Simulation summary

ordered In₀.₅Al₀.₅Sb (R3m), cadmium replacing aluminum (Cd_{Al}), 1 in every 7 substituted by LDA (remark: doubtful: it includes the strain energy of another functional's geometry) -> substitution energy 0.66 eV
Ga₂Se₅ (I4/m), zinc replacing gallium (Zn_{Ga}), 1 in every 8 substituted by PBEsol -> substitution energy 0.97 eV
Pd₃Al (I4/mcm), germanium replacing aluminum (Ge_{Al}), 1 in every 8 substituted by TM (remark: doubtful: it includes the strain energy of another functional's geometry) -> substitution energy 0.47 eV
Zr2MoCu (Fm-3m), W substituting for Mo, 1 in 8 by PBEsol -> substitution energy 0.36 eV
rhombohedral germanium telluride, rhodium replacing germanium (Rh_{Ge}), 1 in every 16 substituted by rev-vdW-DF2 (remark: doubtful: it includes the strain energy of another functional's geometry) -> substitution energy 0.60 eV
zinc-blende BeS (F-43m), Sn substituting for Be, 1 in 27 by rev-vdW-DF2 (remark: doubtful: it includes the strain energy of another functional's geometry) -> substitution energy 4.91 eV
tritin tetroxide (P2₁/c), gold replacing tin (Au_{Sn}) (3-fold site), 1 in every 12 substituted by PBEsol (remark: doubtful: it includes the strain energy of another functional's geometry) -> substitution energy 4.30 eV
3R-copper indium oxide, palladium replacing copper (Pd_{Cu}), 1 in every 7 substituted by r²SCAN -> substitution energy 1.00 eV
Sc₂Rh₅AlB₂ (P4/mbm), carbon replacing boron (C_{B}), 1 in every 8 substituted by PBEsol -> substitution energy 1.95 eV
TaNbMo5P7 (P3m1), As substituting for P (site 2 of 7), 1 in 21 by HSE06 -> substitution energy 0.87 eV
barium bismuthate (R3), selenium replacing bismuth (Se_{Bi}) (site 2 of 2), 1 in every 8 substituted by PBEsol (remark: doubtful: two programs disagree under PBEsol) -> substitution energy 1.13 eV
Ti4W4C5 (R3m), P substituting for C (site 2 of 3), 1 in 10 by PBEsol -> substitution energy 1.79 eV
rutile iridium oxide, zinc replacing iridium (Zn_{Ir}), 1 in every 8 substituted by HSE06 -> substitution energy -0.16 eV
ferroelectric rubidium dihydrogen phosphate, fluorine replacing oxygen (F_{O}) (next to 1 H and 1 P), 1 in every 16 substituted by r²SCAN -> substitution energy 3.25 eV
LaYAgAl (P4mm), In substituting for Al, 1 in 8 by TM (remark: doubtful: it includes the strain energy of another functional's geometry) -> substitution energy -0.27 eV
C15 NbCo₂ (Fd3̄m), cadmium replacing niobium (Cd_{Nb}), 1 in every 8 substituted by TM (remark: doubtful: it includes the strain energy of another functional's geometry) -> substitution energy 1.38 eV
Pt₆AuGa (P4/mmm), mercury replacing gold (Hg_{Au}), 1 in every 4 substituted by HSE06 (remark: doubtful: it includes the strain energy of another functional's geometry) -> substitution energy -0.40 eV
silver aluminum telluride (I4̄2d), sodium replacing silver (Na_{Ag}), 1 in every 8 substituted by HSE06 -> substitution energy -1.08 eV
half-Heusler VCoGe, phosphorus replacing germanium (P_{Ge}), 1 in every 8 substituted by PET-OMat-S (machine-learned potential) -> substitution energy -0.89 eV
CaGa₃Al (I4mm), cadmium replacing aluminum (Cd_{Al}), 1 in every 9 substituted by HSE06 -> substitution energy 0.17 eV
AgTe₃I (Pmna), sulfur replacing tellurium (S_{Te}) (3-fold site), 1 in every 24 substituted by PBEsol -> substitution energy 0.02 eV
Ti₅Al₂N₃ (R3̄m), hafnium replacing titanium (Hf_{Ti}) (site 2 of 3), 1 in every 20 substituted by PET-OMat-S (machine-learned potential) -> substitution energy 0.33 eV
tungsten trioxide (P2₁2₁2₁), fluorine replacing oxygen (F_{O}) (site 3 of 3), 1 in every 24 substituted by r²SCAN (remark: doubtful) -> substitution energy -0.97 eV
Hf₂ZrAgN (P2/m), arsenic replacing nitrogen (As_{N}), 1 in every 6 substituted by SevenNet-0 (machine-learned potential) -> substitution energy 5.27 eV